formula; theory; energy from the start [eV]
Si: the Si(001) surface with 3 O and 1 H added, structure 844ce3; DFT-r2SCAN; -8.89
WS2: monolayer WS2 with 3 W removed, structure 525baa; PBEsol; 1.18
(111) surface of copper after addition of 1 F and 2 S (geometry 507555); DFT-r2SCAN; -0.90
MoS2: monolayer MoS2 with 4 O added, structure 4bdffb; PBEsol; -0.64